Relaxed structures from a DFT study of Ag on Mo's site in free-standing monolayer 2H-MoSe2

They can include metastable forms and reference structures, such as a clean host or a free molecule. Learned potentials proposed many of the starting structures, and made any amorphous part.

A slab (AgMo35Se72, charge +2, net moment 1 μB), relaxed in r2SCAN+rVV10:
108
Lattice="19.822 0 0 -9.911 17.1663 0 0 0 19" pbc="T T F"
Se -0.003 2.144 7.714
Se -8.056 16.092 7.715
Se 3.32 1.916 7.793
Se 6.632 1.917 7.817
Se 9.923 1.914 7.836
Se 13.218 1.912 7.849
Se -1.67 4.827 7.819
Se 4.976 4.784 7.817
Se 8.273 4.776 7.833
Se 11.565 4.77 7.842
Se 14.857 4.76 7.843
Se 1.675 4.854 7.798
Se -3.312 7.64 7.834
Se 6.62 7.636 7.837
Se 9.914 7.63 7.842
Se 13.208 7.625 7.838
Se 0.001 7.659 7.825
Se 3.317 7.651 7.83
Se -4.951 10.477 7.834
Se -1.647 10.493 7.833
Se 1.655 10.497 7.838
Se 4.954 10.487 7.845
Se 8.265 10.491 7.85
Se 11.551 10.486 7.844
Se -6.565 13.306 7.82
Se -3.278 13.337 7.826
Se 0.008 13.35 7.838
Se -4.869 16.189 7.798
Se -1.627 16.213 7.83
Se 1.648 16.212 7.845
Se 16.528 1.88 7.877
Se 3.296 13.347 7.851
Se 6.578 13.324 7.872
Se 9.892 13.373 7.877
Se 4.917 16.2 7.872
Se 8.157 16.153 7.879
Ag 0.211 0.121 9.367
Mo 1.658 2.94 9.431
Mo -6.535 17.131 9.431
Mo 6.632 0.009 9.481
Mo 9.913 0.009 9.5
Mo 13.189 0.008 9.515
Mo -1.658 2.942 9.494
Mo 4.967 2.867 9.464
Mo 8.267 2.866 9.49
Mo 11.565 2.865 9.505
Mo 14.868 2.86 9.516
Mo 3.324 5.738 9.481
Mo 6.616 5.726 9.49
Mo 9.915 5.724 9.5
Mo 13.214 5.724 9.503
Mo 16.504 5.736 9.496
Mo 0.004 5.753 9.479
Mo -1.654 8.59 9.494
Mo 1.656 8.59 9.493
Mo 4.965 8.58 9.5
Mo 8.264 8.582 9.505
Mo 11.564 8.581 9.503
Mo 14.86 8.579 9.497
Mo -3.298 11.439 9.494
Mo 0 11.444 9.498
Mo 3.3 11.439 9.508
Mo 6.602 11.418 9.515
Mo 9.911 11.446 9.516
Mo 13.22 11.424 9.496
Mo -8.192 14.258 9.494
Mo -4.926 14.293 9.479
Mo -1.644 14.305 9.493
Mo 1.646 14.303 9.507
Mo 4.928 14.289 9.53
Mo 8.193 14.277 9.56
Mo 6.55 17.123 9.56
Se 3.292 1.9 11.086
Se 6.607 1.918 11.14
Se -0.002 2.028 11.118
Se 1.667 4.802 11.134
Se 4.965 4.762 11.14
Se -8.155 16.149 11.119
Se -4.918 16.209 11.135
Se 9.909 1.916 11.16
Se 13.209 1.918 11.175
Se 16.537 1.913 11.174
Se -1.656 4.832 11.155
Se 8.262 4.77 11.155
Se 11.562 4.773 11.164
Se 14.863 4.775 11.166
Se -3.307 7.64 11.157
Se 0.003 7.645 11.152
Se 3.31 7.631 11.153
Se 6.614 7.622 11.161
Se 9.915 7.625 11.164
Se 13.213 7.628 11.164
Se -4.948 10.481 11.157
Se -1.651 10.49 11.157
Se 1.647 10.486 11.161
Se 4.945 10.472 11.17
Se 8.265 10.48 11.175
Se 11.567 10.483 11.166
Se -6.554 13.315 11.155
Se -3.288 13.346 11.152
Se -0.006 13.348 11.161
Se 3.276 13.335 11.179
Se 6.556 13.292 11.196
Se 9.926 13.365 11.174
Se -1.646 16.217 11.153
Se 1.631 16.212 11.17
Se 4.879 16.197 11.195
Se 8.065 16.1 11.286

A slab (AgMo35Se72, charge +2, net moment 1 μB), relaxed in r2SCAN+rVV10:
108
Lattice="19.822 0 0 -9.911 17.1663 0 0 0 19" pbc="T T F"
Se 6.608 1.915 7.837
Se 9.915 1.912 7.835
Se 13.22 1.913 7.837
Se 0.008 2.144 7.78
Se -1.663 4.849 7.829
Se 4.965 4.769 7.836
Se 8.264 4.765 7.838
Se 11.565 4.765 7.838
Se 14.863 4.767 7.837
Se 1.671 4.855 7.826
Se -3.309 7.647 7.838
Se 3.314 7.649 7.837
Se 6.613 7.62 7.836
Se 9.914 7.616 7.837
Se 13.215 7.62 7.836
Se 0.002 7.669 7.834
Se -4.951 10.482 7.837
Se -1.65 10.502 7.837
Se 1.653 10.502 7.837
Se 4.953 10.481 7.836
Se 8.257 10.464 7.836
Se 11.567 10.465 7.838
Se -6.573 13.315 7.822
Se -3.291 13.348 7.839
Se 3.296 13.348 7.838
Se 6.576 13.31 7.82
Se 9.915 13.31 7.84
Se 0.002 13.358 7.836
Se -8.166 16.129 7.831
Se 8.192 16.135 7.849
Se -4.918 16.197 7.826
Se -1.644 16.218 7.84
Se 1.651 16.218 7.84
Se 4.927 16.197 7.828
Se 3.285 1.903 7.856
Se 16.543 1.903 7.854
Mo 6.613 0.008 9.498
Mo 9.914 0.011 9.498
Mo 13.215 0.007 9.498
Ag 0.03 0.223 9.5
Mo 4.955 2.864 9.498
Mo 8.263 2.86 9.498
Mo 11.566 2.859 9.499
Mo 14.873 2.861 9.499
Mo -1.649 2.964 9.499
Mo 1.652 2.973 9.499
Mo -3.318 5.744 9.499
Mo 3.325 5.746 9.498
Mo 6.611 5.718 9.498
Mo 9.914 5.715 9.499
Mo 13.217 5.718 9.499
Mo 0.004 5.774 9.499
Mo -1.653 8.6 9.499
Mo 1.658 8.601 9.499
Mo 4.966 8.581 9.498
Mo 8.262 8.566 9.499
Mo 11.567 8.566 9.499
Mo 14.86 8.581 9.499
Mo -3.302 11.443 9.499
Mo 3.306 11.443 9.498
Mo 6.603 11.42 9.498
Mo 9.91 11.41 9.498
Mo 13.222 11.425 9.499
Mo 0.001 11.453 9.498
Mo 8.222 14.208 9.498
Mo 11.6 14.207 9.498
Mo -4.945 14.298 9.498
Mo -1.646 14.309 9.498
Mo 1.651 14.309 9.498
Mo 4.95 14.295 9.498
Mo -6.553 17.12 9.499
Mo 6.565 17.122 9.499
Se 3.286 1.903 11.141
Se 16.543 1.903 11.145
Se 8.192 16.135 11.148
Se 6.609 1.915 11.159
Se 9.914 1.912 11.161
Se 13.219 1.913 11.16
Se 0.008 2.146 11.22
Se -1.662 4.85 11.169
Se 4.965 4.769 11.161
Se 8.264 4.765 11.159
Se 11.564 4.765 11.159
Se 14.863 4.767 11.161
Se 1.672 4.856 11.172
Se -3.309 7.648 11.16
Se 3.314 7.649 11.16
Se 6.613 7.62 11.161
Se 9.914 7.616 11.16
Se 13.214 7.62 11.162
Se 0.002 7.669 11.164
Se -4.951 10.482 11.161
Se -1.65 10.502 11.16
Se 1.653 10.502 11.16
Se 4.953 10.481 11.161
Se 8.257 10.464 11.161
Se 11.567 10.466 11.159
Se -6.573 13.315 11.175
Se -3.291 13.348 11.158
Se 3.296 13.348 11.158
Se 6.576 13.31 11.176
Se 9.915 13.31 11.157
Se 0.002 13.358 11.16
Se -8.166 16.129 11.166
Se -4.917 16.197 11.17
Se -1.644 16.218 11.157
Se 1.65 16.218 11.157
Se 4.926 16.196 11.169

A slab (AgMo35Se72, charge +2, net moment 3 μB), relaxed in r2SCAN+rVV10:
108
Lattice="19.822 0 0 -9.911 17.1663 0 0 0 19" pbc="T T F"
Se 6.609 1.912 7.838
Se 9.907 1.911 7.836
Se 13.197 1.913 7.84
Se 16.489 1.92 7.844
Se -0.033 2.062 7.839
Se -1.665 4.837 7.81
Se 1.656 4.831 7.816
Se 4.961 4.767 7.838
Se 8.258 4.767 7.84
Se 11.554 4.769 7.839
Se 14.849 4.781 7.839
Se -3.312 7.642 7.837
Se 3.31 7.638 7.841
Se 6.609 7.623 7.837
Se 9.908 7.621 7.839
Se 13.208 7.625 7.837
Se 0 7.654 7.839
Se -4.949 10.476 7.838
Se -1.647 10.493 7.838
Se 1.655 10.496 7.838
Se 4.956 10.485 7.841
Se 8.256 10.472 7.841
Se 11.566 10.469 7.84
Se -6.555 13.305 7.813
Se -3.283 13.338 7.84
Se 3.3 13.349 7.844
Se 6.582 13.331 7.821
Se 9.908 13.318 7.847
Se 0.006 13.351 7.838
Se -8.142 16.105 7.841
Se -4.899 16.183 7.818
Se -1.642 16.213 7.842
Se 1.647 16.215 7.84
Se 4.926 16.2 7.82
Se 3.293 1.9 7.857
Se 8.217 16.187 7.891
Mo 6.614 0.002 9.5
Mo 9.912 0.009 9.5
Mo 13.207 0.001 9.5
Mo 16.426 0.006 9.5
Ag 0.335 0.194 9.498
Mo 4.958 2.862 9.499
Mo 8.257 2.859 9.499
Mo 11.55 2.863 9.5
Mo 14.842 2.876 9.499
Mo 1.65 2.968 9.498
Mo 18.095 2.977 9.498
Mo -3.316 5.74 9.499
Mo -0.002 5.746 9.499
Mo 3.31 5.727 9.499
Mo 6.605 5.721 9.5
Mo 9.907 5.719 9.5
Mo 13.204 5.725 9.5
Mo -1.657 8.591 9.499
Mo 1.656 8.593 9.499
Mo 4.964 8.579 9.5
Mo 8.255 8.57 9.501
Mo 11.561 8.571 9.501
Mo 14.859 8.578 9.5
Mo -3.299 11.434 9.5
Mo 0.004 11.446 9.5
Mo 3.306 11.44 9.5
Mo 6.605 11.436 9.501
Mo 9.912 11.414 9.502
Mo 13.224 11.424 9.501
Mo 8.219 14.221 9.502
Mo 11.625 14.18 9.502
Mo -4.935 14.291 9.5
Mo -1.641 14.303 9.5
Mo 1.649 14.308 9.5
Mo 4.957 14.306 9.501
Mo -6.515 17.11 9.5
Se 3.292 1.901 11.141
Se 8.216 16.188 11.112
Se 6.609 1.912 11.161
Se 9.906 1.911 11.163
Se 13.197 1.913 11.16
Se 16.49 1.921 11.154
Se -0.033 2.061 11.158
Se -1.664 4.836 11.187
Se 1.655 4.831 11.181
Se 4.961 4.767 11.16
Se 8.258 4.767 11.159
Se 11.554 4.769 11.161
Se 14.85 4.781 11.16
Se -3.312 7.642 11.161
Se 3.31 7.637 11.158
Se 6.608 7.622 11.164
Se 9.908 7.62 11.162
Se 13.208 7.625 11.163
Se 0 7.654 11.159
Se -4.948 10.476 11.162
Se -1.647 10.493 11.162
Se 1.655 10.495 11.162
Se 4.955 10.484 11.161
Se 8.255 10.471 11.162
Se 11.566 10.468 11.162
Se -6.554 13.305 11.19
Se -3.282 13.338 11.16
Se 3.299 13.349 11.157
Se 6.582 13.33 11.182
Se 9.908 13.318 11.157
Se 0.006 13.351 11.162
Se -8.143 16.107 11.159
Se -4.899 16.184 11.182
Se -1.642 16.214 11.158
Se 1.647 16.215 11.16
Se 4.925 16.201 11.181

A slab (AgMo35Se72, net moment 5 μB), relaxed in r2SCAN+rVV10:
108
Lattice="19.822 0 0 -9.911 17.1663 0 0 0 19" pbc="T T F"
Se 6.611 1.907 7.841
Se 9.909 1.908 7.841
Se 13.208 1.907 7.844
Se -0.003 2.038 7.818
Se -1.66 4.82 7.826
Se 1.656 4.819 7.826
Se 4.958 4.771 7.841
Se 8.259 4.768 7.842
Se 11.56 4.767 7.843
Se 14.86 4.77 7.843
Se -3.309 7.639 7.84
Se -0.002 7.65 7.84
Se 3.305 7.639 7.839
Se 6.608 7.627 7.841
Se 9.909 7.626 7.842
Se 13.21 7.627 7.841
Se -4.949 10.48 7.839
Se -1.65 10.49 7.839
Se 1.647 10.491 7.839
Se 4.945 10.48 7.839
Se 8.256 10.484 7.843
Se 11.562 10.484 7.843
Se -6.566 13.318 7.827
Se -3.286 13.338 7.84
Se -0.002 13.346 7.839
Se 3.283 13.339 7.841
Se 6.562 13.319 7.828
Se -8.141 16.143 7.815
Se 8.139 16.146 7.82
Se -4.907 16.189 7.826
Se -1.642 16.208 7.839
Se 1.638 16.208 7.841
Se 4.903 16.189 7.827
Se 3.298 1.904 7.857
Se 16.52 1.902 7.861
Se 9.909 13.356 7.859
Mo 9.909 0 9.5
Mo 4.962 2.864 9.499
Mo 8.261 2.86 9.499
Mo 11.558 2.86 9.5
Mo 14.856 2.864 9.501
Mo -1.676 2.952 9.501
Mo 1.673 2.951 9.5
Mo -3.312 5.74 9.5
Mo 3.309 5.74 9.499
Mo 6.608 5.722 9.499
Mo 9.909 5.721 9.499
Mo 13.211 5.723 9.5
Mo -0.002 5.751 9.5
Mo -1.656 8.591 9.499
Mo 1.652 8.591 9.499
Mo 4.954 8.581 9.499
Mo 8.257 8.579 9.499
Mo 11.561 8.579 9.5
Mo 14.863 8.581 9.499
Mo -6.594 11.426 9.5
Mo -3.298 11.435 9.499
Mo -0.002 11.442 9.499
Mo 3.294 11.435 9.5
Mo 6.591 11.426 9.5
Mo 9.909 11.435 9.5
Mo -8.192 14.239 9.5
Mo 8.19 14.239 9.502
Mo -4.93 14.288 9.5
Mo -1.644 14.3 9.499
Mo 1.64 14.3 9.5
Mo 4.926 14.289 9.501
Mo -6.517 17.138 9.499
Mo 6.511 17.137 9.503
Ag -9.906 17.16 9.499
Mo -3.284 17.16 9.499
Mo 3.28 17.16 9.501
Se 3.299 1.904 11.141
Se 16.521 1.903 11.142
Se 9.91 13.355 11.143
Se 6.611 1.908 11.156
Se 9.909 1.908 11.158
Se 13.207 1.907 11.158
Se -0.003 2.038 11.182
Se -1.66 4.821 11.174
Se 1.657 4.82 11.173
Se 4.958 4.77 11.156
Se 8.259 4.768 11.156
Se 11.559 4.768 11.157
Se 14.86 4.771 11.158
Se -3.309 7.639 11.159
Se -0.002 7.65 11.159
Se 3.305 7.639 11.159
Se 6.607 7.626 11.157
Se 9.909 7.626 11.157
Se 13.21 7.627 11.158
Se -4.949 10.48 11.16
Se -1.65 10.49 11.16
Se 1.646 10.49 11.16
Se 4.945 10.48 11.16
Se 8.256 10.483 11.157
Se 11.562 10.484 11.157
Se -6.565 13.318 11.173
Se -3.286 13.338 11.159
Se -0.002 13.345 11.161
Se 3.282 13.338 11.16
Se 6.562 13.317 11.174
Se -8.141 16.143 11.185
Se 8.141 16.146 11.184
Se -4.907 16.19 11.173
Se -1.642 16.208 11.159
Se 1.637 16.208 11.16
Se 4.902 16.189 11.177

A slab (AgMo35Se72, net moment 3 μB), relaxed in r2SCAN+rVV10:
108
Lattice="19.822 0 0 -9.911 17.1663 0 0 0 19" pbc="T T F"
Se 3.276 1.891 7.848
Se 6.606 1.906 7.844
Se -0.043 2.125 7.768
Se 1.657 4.843 7.831
Se 4.954 4.767 7.844
Se -1.68 4.853 7.831
Se 3.308 7.648 7.85
Se -0.001 7.664 7.85
Se -6.546 13.283 7.826
Se -3.273 13.332 7.847
Se -8.087 16.062 7.756
Se -4.888 16.179 7.827
Se -1.632 16.207 7.848
Se 9.911 1.908 7.855
Se 13.209 1.91 7.861
Se 16.51 1.898 7.879
Se 8.257 4.767 7.854
Se 11.558 4.768 7.86
Se 14.855 4.774 7.861
Se 6.608 7.627 7.855
Se 9.908 7.624 7.859
Se 13.21 7.626 7.86
Se -3.311 7.651 7.854
Se -4.94 10.472 7.852
Se -1.642 10.495 7.853
Se 1.656 10.5 7.854
Se 4.952 10.489 7.854
Se 8.258 10.483 7.858
Se 11.563 10.477 7.859
Se 0.012 13.349 7.853
Se 6.594 13.339 7.868
Se 9.897 13.349 7.875
Se 3.302 13.35 7.86
Se 1.651 16.21 7.855
Se 4.938 16.208 7.869
Se 8.212 16.187 7.866
Ag 0.32 0.187 9.407
Mo 9.912 0 9.513
Mo 13.194 0 9.519
Mo 1.614 2.947 9.477
Mo 4.943 2.853 9.493
Mo 8.252 2.857 9.509
Mo 11.555 2.862 9.517
Mo 14.854 2.869 9.521
Mo -1.701 2.982 9.505
Mo 3.31 5.74 9.504
Mo 6.601 5.717 9.509
Mo 9.905 5.719 9.516
Mo 13.207 5.724 9.519
Mo -3.32 5.757 9.516
Mo -0.007 5.764 9.505
Mo -4.957 8.582 9.518
Mo -1.653 8.597 9.515
Mo 1.655 8.597 9.512
Mo 4.957 8.583 9.513
Mo 8.256 8.576 9.516
Mo 11.561 8.575 9.518
Mo -6.584 11.411 9.513
Mo -3.292 11.435 9.513
Mo 0.005 11.447 9.515
Mo 3.303 11.443 9.517
Mo 6.597 11.425 9.517
Mo 9.912 11.43 9.518
Mo -8.178 14.202 9.496
Mo -4.921 14.278 9.501
Mo -1.637 14.3 9.51
Mo 1.651 14.304 9.517
Mo 4.942 14.297 9.526
Mo 8.223 14.274 9.543
Mo -6.55 17.089 9.476
Mo -3.283 17.162 9.501
Mo 6.563 17.15 9.543
Se 3.261 1.881 11.112
Se 6.592 1.906 11.158
Se 9.902 1.908 11.171
Se 13.206 1.911 11.178
Se 16.52 1.916 11.168
Se -0.038 2.068 11.18
Se -1.668 4.844 11.186
Se 1.653 4.812 11.162
Se 4.947 4.754 11.16
Se 8.251 4.763 11.168
Se 11.555 4.768 11.175
Se 14.858 4.778 11.177
Se -3.308 7.65 11.18
Se 3.306 7.637 11.17
Se 6.604 7.621 11.171
Se 9.906 7.623 11.174
Se 13.21 7.627 11.177
Se 0.002 7.655 11.172
Se -4.94 10.478 11.178
Se -1.644 10.495 11.176
Se 1.654 10.495 11.176
Se 4.951 10.483 11.177
Se 8.259 10.482 11.176
Se 11.567 10.479 11.174
Se -6.551 13.302 11.181
Se -3.281 13.34 11.169
Se 3.294 13.345 11.18
Se 6.583 13.321 11.187
Se 9.921 13.349 11.164
Se 0.005 13.35 11.175
Se -8.144 16.105 11.165
Se 8.154 16.15 11.244
Se -4.914 16.19 11.159
Se -1.644 16.21 11.168
Se 1.643 16.211 11.177
Se 4.919 16.205 11.188

A slab (AgMo35Se72, net moment 1 μB), relaxed in r2SCAN+rVV10:
108
Lattice="19.822 0 0 -9.911 17.1663 0 0 0 19" pbc="T T F"
Se -8.071 16.067 7.749
Se 3.279 1.893 7.849
Se 6.61 1.907 7.846
Se -0.03 2.15 7.75
Se -1.677 4.846 7.838
Se 4.957 4.771 7.847
Se 1.662 4.857 7.827
Se -6.557 13.292 7.84
Se -4.878 16.178 7.827
Se 9.913 1.908 7.861
Se 13.208 1.907 7.867
Se 16.508 1.898 7.881
Se 8.259 4.769 7.859
Se 11.558 4.768 7.865
Se 14.854 4.771 7.866
Se -3.312 7.649 7.858
Se 6.609 7.631 7.862
Se 9.908 7.626 7.866
Se 13.209 7.627 7.865
Se -0.002 7.667 7.852
Se 3.31 7.654 7.854
Se -4.944 10.475 7.859
Se -1.644 10.496 7.858
Se 1.656 10.503 7.86
Se 4.953 10.493 7.864
Se 8.256 10.485 7.87
Se 11.558 10.48 7.869
Se -3.274 13.332 7.853
Se 0.012 13.35 7.86
Se 6.597 13.341 7.884
Se 9.896 13.347 7.888
Se 3.305 13.352 7.871
Se -1.628 16.206 7.853
Se 1.652 16.209 7.863
Se 4.94 16.207 7.881
Se 8.237 16.197 7.906
Ag 0.347 0.218 9.395
Mo 9.914 0 9.519
Mo 13.193 0 9.529
Mo 4.947 2.856 9.493
Mo 8.254 2.859 9.513
Mo 11.557 2.862 9.523
Mo 14.854 2.865 9.527
Mo -1.705 2.966 9.504
Mo 1.615 2.963 9.472
Mo 3.312 5.745 9.506
Mo 6.602 5.718 9.513
Mo 9.906 5.719 9.521
Mo 13.208 5.724 9.524
Mo -3.319 5.754 9.519
Mo -0.002 5.766 9.506
Mo -1.654 8.597 9.518
Mo 1.654 8.598 9.516
Mo 4.957 8.586 9.52
Mo 8.257 8.577 9.525
Mo 11.561 8.576 9.525
Mo 14.865 8.582 9.523
Mo -6.588 11.415 9.521
Mo -3.293 11.436 9.519
Mo 0.004 11.447 9.521
Mo 3.302 11.444 9.526
Mo 6.596 11.425 9.531
Mo 9.908 11.43 9.532
Mo -8.198 14.204 9.509
Mo -4.92 14.283 9.507
Mo -1.638 14.3 9.516
Mo 1.651 14.304 9.525
Mo 4.942 14.297 9.54
Mo -6.54 17.084 9.474
Mo -3.28 17.162 9.505
Mo 8.226 14.276 9.565
Mo 6.568 17.151 9.556
Se 3.26 1.883 11.105
Se 6.592 1.908 11.161
Se 9.903 1.909 11.176
Se 13.205 1.911 11.186
Se 16.522 1.922 11.177
Se -0.024 2.071 11.179
Se -1.663 4.835 11.181
Se 1.656 4.819 11.165
Se 4.948 4.754 11.162
Se 8.251 4.763 11.173
Se 11.556 4.768 11.181
Se 14.859 4.776 11.181
Se -3.307 7.646 11.183
Se 3.306 7.639 11.174
Se 6.604 7.621 11.177
Se 9.908 7.622 11.182
Se 13.211 7.627 11.183
Se 0.001 7.655 11.175
Se -4.942 10.479 11.184
Se -1.646 10.495 11.181
Se 1.652 10.495 11.182
Se 4.948 10.482 11.188
Se 8.256 10.478 11.189
Se 11.567 10.478 11.184
Se -6.555 13.309 11.184
Se -3.282 13.341 11.175
Se 3.292 13.345 11.191
Se 6.58 13.319 11.203
Se 9.924 13.344 11.185
Se 0.003 13.35 11.182
Se -8.145 16.121 11.161
Se -4.91 16.193 11.165
Se -1.643 16.211 11.174
Se 1.642 16.211 11.186
Se 4.918 16.208 11.2
Se 8.165 16.157 11.251

A slab (AgMo35Se72, net moment 1 μB), relaxed in r2SCAN+rVV10:
108
Lattice="19.822 0 0 -9.911 17.1663 0 0 0 19" pbc="T T F"
Se 6.626 1.913 7.838
Se 9.92 1.91 7.839
Se 13.215 1.906 7.841
Se -0.004 2.039 7.828
Se -1.654 4.829 7.811
Se 1.662 4.836 7.813
Se 4.969 4.781 7.839
Se 8.269 4.774 7.84
Se 11.568 4.77 7.841
Se 14.867 4.766 7.843
Se -3.309 7.64 7.838
Se 3.308 7.642 7.838
Se 6.614 7.635 7.84
Se 9.915 7.633 7.841
Se 13.214 7.629 7.839
Se -0.001 7.654 7.838
Se -4.948 10.48 7.838
Se -1.651 10.49 7.835
Se 1.645 10.491 7.837
Se 4.941 10.479 7.837
Se 8.258 10.491 7.84
Se 11.563 10.492 7.842
Se -6.552 13.317 7.809
Se -3.281 13.338 7.837
Se -0.002 13.344 7.836
Se 3.278 13.336 7.838
Se 6.555 13.311 7.835
Se -8.136 16.132 7.811
Se 8.123 16.136 7.817
Se -4.896 16.188 7.813
Se -1.638 16.21 7.837
Se 1.636 16.205 7.837
Se 4.896 16.188 7.836
Se 3.323 1.916 7.85
Se 16.528 1.88 7.865
Se 9.891 13.374 7.861
Mo 9.911 0.001 9.498
Ag 0.367 0.209 9.478
Mo 4.978 2.873 9.494
Mo 8.271 2.865 9.497
Mo 11.566 2.863 9.499
Mo 14.864 2.86 9.5
Mo -1.685 2.978 9.5
Mo 1.692 2.977 9.487
Mo -3.304 5.738 9.498
Mo 3.312 5.741 9.496
Mo 6.617 5.73 9.497
Mo 9.918 5.726 9.498
Mo 13.218 5.725 9.499
Mo 0.002 5.752 9.496
Mo -1.656 8.592 9.498
Mo 1.653 8.592 9.498
Mo 4.956 8.581 9.498
Mo 8.263 8.585 9.498
Mo 11.567 8.585 9.498
Mo 14.865 8.582 9.498
Mo -6.592 11.435 9.498
Mo -3.297 11.435 9.497
Mo -0.005 11.441 9.498
Mo 3.29 11.434 9.499
Mo 6.584 11.417 9.499
Mo 9.909 11.443 9.498
Mo -8.172 14.218 9.491
Mo -4.927 14.292 9.495
Mo -1.642 14.301 9.497
Mo 1.636 14.297 9.499
Mo 4.915 14.282 9.501
Mo 8.17 14.261 9.502
Mo -6.485 17.141 9.493
Mo 6.524 17.112 9.504
Mo -3.281 17.163 9.495
Mo 3.269 17.159 9.5
Se 3.319 1.917 11.131
Se 16.528 1.883 11.138
Se 9.897 13.375 11.133
Se -8.157 16.151 11.146
Se 6.623 1.913 11.152
Se 9.918 1.91 11.156
Se 13.214 1.907 11.158
Se -0.008 2.033 11.16
Se -1.652 4.831 11.183
Se 1.659 4.825 11.175
Se 4.968 4.778 11.153
Se 8.268 4.773 11.154
Se 11.567 4.771 11.155
Se 14.868 4.768 11.155
Se -3.308 7.64 11.157
Se 3.308 7.639 11.157
Se 6.614 7.633 11.156
Se 9.915 7.632 11.155
Se 13.214 7.629 11.158
Se 0 7.652 11.157
Se -4.948 10.481 11.157
Se -1.651 10.49 11.16
Se 1.644 10.49 11.16
Se 4.941 10.478 11.162
Se 8.259 10.491 11.157
Se 11.563 10.492 11.154
Se -6.554 13.322 11.181
Se -3.283 13.339 11.156
Se -0.004 13.344 11.16
Se 3.276 13.335 11.162
Se 6.555 13.309 11.166
Se 8.12 16.131 11.191
Se -4.895 16.189 11.175
Se -1.64 16.21 11.157
Se 1.634 16.205 11.161
Se 4.892 16.188 11.167

A slab (AgMo35Se72, charge +1, net moment 4 μB), relaxed in r2SCAN+rVV10:
108
Lattice="19.822 0 0 -9.911 17.1663 0 0 0 19" pbc="T T F"
Se 6.596 1.907 7.84
Se 9.903 1.909 7.839
Se 13.201 1.913 7.841
Se 16.5 1.924 7.85
Se -0.041 2.086 7.808
Se -1.674 4.845 7.822
Se 1.652 4.826 7.833
Se 4.95 4.759 7.84
Se 8.251 4.764 7.841
Se 11.552 4.768 7.841
Se 14.85 4.781 7.84
Se -3.31 7.648 7.837
Se 3.308 7.64 7.841
Se 6.605 7.621 7.84
Se 9.905 7.62 7.841
Se 13.208 7.625 7.839
Se 0.001 7.658 7.838
Se -4.942 10.475 7.837
Se -1.642 10.495 7.838
Se 1.658 10.498 7.839
Se 4.958 10.488 7.841
Se 8.257 10.475 7.841
Se 11.566 10.47 7.84
Se -6.552 13.293 7.821
Se -3.278 13.337 7.838
Se 6.592 13.337 7.829
Se 9.916 13.327 7.849
Se 0.01 13.353 7.839
Se 3.304 13.351 7.843
Se -8.121 16.084 7.804
Se -4.905 16.184 7.832
Se -1.639 16.211 7.84
Se 1.651 16.216 7.841
Se 4.937 16.206 7.829
Se 8.216 16.186 7.846
Se 3.266 1.885 7.863
Mo 9.913 0.005 9.5
Mo 13.209 0.003 9.5
Mo 16.455 0.006 9.5
Ag 0.175 0.099 9.5
Mo 1.617 2.942 9.5
Mo 4.94 2.852 9.499
Mo 8.249 2.857 9.499
Mo 11.55 2.862 9.5
Mo 14.846 2.876 9.5
Mo -1.711 2.976 9.501
Mo 3.309 5.734 9.5
Mo 6.598 5.715 9.5
Mo 9.902 5.717 9.5
Mo 13.203 5.724 9.5
Mo -3.322 5.753 9.5
Mo -0.007 5.759 9.5
Mo -1.654 8.596 9.5
Mo 1.656 8.596 9.5
Mo 4.96 8.582 9.5
Mo 8.254 8.571 9.5
Mo 11.559 8.571 9.5
Mo 14.863 8.581 9.5
Mo -6.589 11.412 9.5
Mo -3.293 11.436 9.5
Mo 0.008 11.448 9.5
Mo 3.308 11.444 9.5
Mo 6.607 11.437 9.5
Mo 9.914 11.418 9.5
Mo -8.189 14.197 9.499
Mo 8.233 14.246 9.5
Mo -4.927 14.28 9.5
Mo -1.638 14.302 9.5
Mo 1.655 14.309 9.5
Mo 4.957 14.306 9.5
Mo -6.554 17.095 9.5
Mo -3.29 17.164 9.499
Se 3.266 1.885 11.136
Se 6.596 1.907 11.159
Se 9.902 1.909 11.16
Se 13.2 1.913 11.159
Se 16.5 1.924 11.151
Se -0.041 2.09 11.196
Se -1.674 4.845 11.179
Se 1.652 4.825 11.167
Se 4.95 4.758 11.159
Se 8.251 4.763 11.158
Se 11.552 4.768 11.159
Se 14.85 4.781 11.16
Se -3.31 7.649 11.163
Se 3.308 7.64 11.159
Se 6.605 7.62 11.16
Se 9.905 7.62 11.159
Se 13.208 7.625 11.16
Se 0.001 7.658 11.161
Se -4.942 10.475 11.163
Se -1.643 10.495 11.161
Se 1.658 10.498 11.161
Se 4.958 10.487 11.159
Se 8.257 10.475 11.159
Se 11.566 10.47 11.16
Se -6.552 13.294 11.178
Se -3.278 13.338 11.161
Se 6.592 13.337 11.172
Se 9.917 13.327 11.151
Se 0.01 13.353 11.161
Se 3.304 13.351 11.157
Se -8.123 16.087 11.192
Se -4.905 16.184 11.167
Se -1.639 16.211 11.159
Se 1.651 16.216 11.159
Se 4.936 16.206 11.172
Se 8.216 16.187 11.155
